r2SCAN on HSE06 geometries predicts that cobalt replacing boron (Co$_{B}$) in BN in F$\bar{4}$3m (charge state +1, total spin 1/2, point group approx. Cs) has a sum of B atomic spin populations of 0.03 electrons, a sum of Co atomic spin populations of 0.72 electrons and a sum of N atomic spin populations of 0.25 electrons.
PBEsol on HSE06 geometries gives a boron–titanium defect pair (B$_{Mg}$–Ti$_{Mg}$) in MgO (spin-1/2 center with charge +2 and roughly C1 symmetry) a sum of B atomic spin populations of 0.00 electrons, a sum of Mg atomic spin populations of 0.02 electrons, a sum of O atomic spin populations of 0.12 electrons and a sum of Ti atomic spin populations of 0.85 electrons.